First-principles data

PBEsol predicts that V_Al⁰ in AlLaBaO₄ (I4mm, #107) (35-atom cell) has a computed widest gap near the Fermi level of 2.760 eV and a computed gap between filled and empty levels of 0.000 eV.